| formula | symmetry | case | theory | remark | segregation energy per Te atom from the bulk to the relaxed fracture surface (negative for an embrittler) [eV] | relative change in relaxed W_sep vs. the pure crystal [%] |
|---|---|---|---|---|---|---|
| Al | Fm-3m, No. 225 | cleavage along a (111) plane doped with Te at Al sites, Te coverage 3.63 atoms nm⁻² or 1 per 4 primitive 1×1 cells, no net cell charge, cleavage through a 2.30 Å interlayer gap | r2SCAN+rVV10 on r2SCAN geometries | the same calculation in r2SCAN missed its lab check; the guests' form in the crystal is probably only metastable | -2.53 | -66.8 |
| Co | P6_3/mmc, No. 194 | cleavage along a (0001) plane doped with Te at Co sites, Te coverage 4.78 atoms nm⁻² or 1 per 4 primitive 1×1 cells, no net cell charge, cleavage through a 1.98 Å interlayer gap | r2SCAN on rescaled PBEsol geometries | the same calculation in PBEsol missed its lab check | -3.29 | -56.9 |